Computed values

amorphous InGaZnO4 of low density (5.53 g/cm³), O atom (bonded to 2 In and 2 Zn at 1.91 to 2.29 Å), defect-free, quenched sample 1 by r2SCAN with semicore states (remark: such values missed their lab check; a learned potential made the glass) => ¹⁷O quadrupolar coupling constant C_Q -1.96 MHz